DFT results

## Zr3Ti3Au2 in Pmm2
r²SCAN results
magnetic moment: 0.00 μB per atom

## Ga₃FeHf₄ in #25
r²SCAN results
magnetic moment: 0.00 μB per atom

## RbCr(CO3)2 in R-3
r²SCAN+U results
magnetic moment: 0.30 μB per atom

## PuYRb₂Te₄ in #10
r²SCAN+rVV10 results
magnetic moment: 0.00 μB per atom